Computed values

RPBE//r²SCAN+rVV10 run on amorphous Si₃N₄ terminated with 4.3 F atoms and 4.3 NH groups per nm², etch step (*N)2SiF2 + HF(g) → (*N)SiF3 + *NH (HF breaking the Si-N back bond; once the site has reacted with 1 HF), fourfold-coordinated Si, initially 1.58/1.58 Å from its F neighbors and 1.72/1.74 Å from its N neighbors, 1.72 Å bond dissociates, 1.16 nm² simulation cell (remark: not checked against measurements; its edge-sharing tetrahedra may be unusually reactive; one patch of a glass that a learned potential made; one site of one small amorphous model; the surface is metastable, as it has a lower form) finished: product energy relative to the separated reactants = -0.69 eV
hybrid DFT (HSE06) run on C (Fd-3m), Ru on C's site, net spin 0 μB at charge 0 and 1 μB at charge -1 (remark: from an extrapolated curve; such barriers missed their lab check, and real ones can be far lower) finished: classical e⁻ capture barrier (CCD curve crossing, q_initial = 0) = 0.02 eV
r²SCAN ΔSCF run on amorphous HfO₂ layer between (001)-oriented TiN electrodes with an additional 5.2 oxygen atoms per square nanometre, Hf atom (bonded to 6 O at 2.05 to 2.19 Å; 3.0 Å from the defect's centre; 2.9 Å into the amorphous HfO2 from the electrode's outer plane) at an N vacancy (in the electrode's outer plane) in a stack (remark: atoms' shifts narrowly missed their lab check; one small model of the interface; the stack has a lower, rebuilt form; atoms move off their sites; the oxide's binding energies are probably too high) finished: EB^F(Hf 4f, solid) − EB^V(Hf 4f, HfF₄ gas) = -8.54 eV
transition-state theory on PBE0-D3(BJ) run on gas-phase reaction SnCl3(NEt2) → SnHCl3 + EtN=CHMe (remark: not checked against measurements) finished: log10[k∞(200 °C)/s⁻¹] = -10.8, log10[k∞(300 °C)/s⁻¹] = -6.6, log10[k∞(400 °C)/s⁻¹] = -3.6
RPBE on rescaled r²SCAN geometries run on Ta (Im3̄m), unsupported (110) film with a thickness of 1.17 nm, made, 5 layers of atoms, upper face decorated with ordered oxygen adatoms (6.5 nm⁻²), J ∥ [001], T = 300 K (remark: not checked against measurements) finished: ballistic conductance per unit width at E − EF = -0.2 eV = 20.6 G₀/nm, ballistic conductance per unit width at E − EF = -0.1 eV = 20.3 G₀/nm, ballistic conductance per unit width at E − EF = +0.1 eV = 19.3 G₀/nm, ballistic conductance per unit width at E − EF = +0.2 eV = 18.4 G₀/nm
DD-r²SCAN run on wurtzite AlN, Cl dopant on a N site, ground-state structure at each charge state q (remark: not checked against measurements) finished: Ω_rel at q = 0 = 12.6 Å^3, rate of change of formation energy with (001) in-plane biaxial tensile strain at charge 0 = -105 meV/%, strain coefficient of the formation energy for uniaxial stress along [100], tension positive, charge state q = 0 = -37 meV/%
r²SCAN on r²SCAN+rVV10 geometries run on bare (111)-oriented iridium surface, B atom (in C2H6B; bonded to 2 C, and to 3 Ir of the surface) of reacted BMe3 (split into C2H6B (on Ir) and CH3 (on Ir)), coverage = 0.98/nm2 (remark: other products may be lower) finished: Q_Bader of B (ground state) = 1.36 e, Q_Bader of B (final state, incl. core-hole charge) = -0.13 e, Bader electrons gained by the adsorbate upon core-hole creation (overestimates the charge transfer) = 1.30
DFT (PBEsol) run on single Ru adatom on Ru(0001) with a 3:1 Ru:Ga mixed surface layer (remark: the same calculation in r2SCAN+rVV10 missed its lab check on metal adatoms; functionals disagree on its spin; the added element's arrangement is assumed) finished: energy change on adsorbing an isolated atom on the surface (negative if bound) = -6.105 eV
DFT (r2SCAN) run on beta-Ga₂O₃ (101) twin GB finished: r_max of interstitial sites (site centre to nearest nucleus) = 1.97 angstrom
PBE0-D3(BJ)/SMD//B3LYP-D4 run on aqueous cleavage of the Si-H bond of Si(SiH3)3-H (a cluster model of silicon) by F⁻ with NH4⁺, associative reaction path, 1 M etchant as a preformed complex, 3 added explicit waters (remark: this method missed its lab check) finished: reactant-complex free energy at 25 °C, referenced to the free reactants = 30.2 kJ mol⁻¹, relative Gibbs energy of TS1 (Si-F formation, 25 °C, separated reactants taken as zero) = 74.4 kJ mol⁻¹, ΔG(INT) vs. separated reactants (adduct, 25 °C) = 65.3 kJ mol⁻¹, Gibbs free energy of TS2 (Si–H bond cleavage with H transfer) relative to the separated reactants at 25 °C = 97.4 kJ mol⁻¹, relative free energy of the product complex (PC) at 25 °C, with the sum of the isolated reactants set to zero = 22.9 kJ mol⁻¹
B2GP-PLYP-D3(BJ)//ωB97X-D3(BJ) run on gas-phase dissociation Ru(MeCp)(NH2) → Ru(NH2) + MeCp (remark: not checked against measurements) finished: BDE at 0 K = 4.84 eV
r²SCAN + Boltzmann transport with a constant mean free path run on YIrGe (Pnma), r²SCAN meta-GGA geometry, axes labelled c, a, b from longest to shortest (remark: this method missed its lab check; the mean Hall coefficient's sign depends on the scattering that is assumed; the bands' parts of the mean Hall coefficient nearly cancel, so unequal scattering could change even its sign) finished: normal Hall coefficient at 295 K (low field along a, negative for n-type conduction) = 4.89 ×10⁻¹⁰ m³/C, 295 K ordinary Hall coeff. (low field, B along b, − for electrons, + for holes) = 1.96 ×10⁻¹⁰ m³/C, initial slope dρ_H/dB of the ordinary Hall resistivity at 295 K for B ∥ c (negative if electron-like) = -8.87 ×10⁻¹⁰ m³/C, direction-averaged initial slope dρ_H/dB of the ordinary Hall resistivity at 295 K (negative if electron-like) = -0.675 ×10⁻¹⁰ m³/C
r²SCAN + SOC + Boltzmann transport with a constant mean free path run on LaRhIn (P-62m), r2SCAN structure (remark: the same calculation in r2SCAN missed its lab check; a component's sign depends on the scattering that is assumed) finished: normal Hall coefficient at 295 K (low field along a, negative for n-type conduction) = -1.49 ×10⁻¹⁰ m³/C, initial slope dρ_H/dB of the ordinary Hall resistivity at 295 K for B ∥ c (negative if electron-like) = 2.10 ×10⁻¹⁰ m³/C, direction-averaged initial slope dρ_H/dB of the ordinary Hall resistivity at 295 K (negative if electron-like) = -0.290 ×10⁻¹⁰ m³/C
DFT (r2SCAN) run on amorphous form of InGaZnO₄, O atom (bonded to 1 In, 1 Ga and 2 Zn; 3.12 Å from the defect) at an O vacancy (charge +2; the missing O was bonded to 1 In and 2 Ga; nearest metals Ga at 1.9 Å, Ga at 2.2 Å, In at 2.3 Å, Zn at 2.8 Å and Zn at 2.9 Å) (remark: such values missed their lab check; a learned potential made the glass) finished: ¹⁷O C_Q = -2.51 MHz, quadrupolar asymmetry = 0.40
rev-vdW-DF2//r²SCAN+rVV10 run on clean, 2×1-reconstructed three-layer Ge film on Si(001), reaction SiHCl3(g) → SiHCl2* + Cl* (dissociative adsorption; the two halves go to the two atoms of one dimer) at whichever two nearby dimer atoms give the lowest path (bare Ge and bare Ge), 2.36 nm² supercell (remark: not checked against measurements) finished: precursor-state adsorption energy before reaction (negative = bound) = -0.36 eV, reaction energy from separated reactants to product = -1.35 eV
r²SCAN+rVV10 run on monoclinic P21/c HfO₂ with 6.25% cation-site Eu doping and 1.56% of O sites vacant for charge compensation, σ = 0, single SQS configuration, Hf₃₀Eu₂O₆₃ finished: crystal density = 9.914 g cm⁻³, ω_eff of the polar phonons = 340 cm-1